First-principles data

AlCNb₃ [Cmcm], F interstitial defect / r²SCAN / E_b of one added F atom: 1.66 eV / change in cell volume induced by one extra fluorine atom: 7.4 Å^3 / ΔM_tot of the cell on adding one F atom: 0.00 Bohr magnetons
(110) Co₄FeGa₃ surface [P4/mmm] / PET-MAD, on structures that it relaxed and DFT didn't (remark: on (110), next to Co, Fe and Ga) / N₂ dissociation final-state energy E_FS (adjacent fragments, ML potential energies and geometries): -1.26 eV
In₂MgSe₄ [Fd3̄m] / r²SCAN+rVV10 / mean atomic volume: 25.7 Å^3/atom
CaBi2O4 [C2/m] / DD-r²SCANH with spin-orbit coupling / computed VBM–CBM gap: 4.27 eV